Computed values

Task: estimate the DFT-PBE result for LaPtInSi₂ (lanthanum platinum indium silicide) [Pmm2, no. 25] (ε_[100] = +1%, uniaxial).
Answer: mean atomic volume 20.7 Å³/atom

Task: estimate the PET-OMat-S (machine-learned potential) result for HfNbGe₂ (hafnium niobium germanide) [R3̄m, no. 166] (remark: without LO-TO splitting).
Answer: maximum zone-center phonon frequency (no LO-TO splitting) 251 1/cm